{"formula": "tetragonal CrHfCN", "sg": "P4/mmm, no. 123", "xc": "LDA", "total magnetic moment per atom [μ_B/atom]": 0.46}
{"formula": "Bi2FeAlO6", "sg": "R3", "case": "+2.25% shear strain between [0001] and [11-20]", "xc": "GGA-PBEsol", "total magnetic moment per atom [μ_B/atom]": 0.50}
{"formula": "MnO2", "sg": "I41/amd", "xc": "GGA-PBEsol", "remark": "not the ground state", "total magnetic moment per atom [μ_B/atom]": 1.00}
{"formula": "dwornikite (H2NiSO5)", "case": "uniaxial strain ∥ [001]: -1%", "xc": "GGA-PBE", "total magnetic moment per atom [μ_B/atom]": 0.22}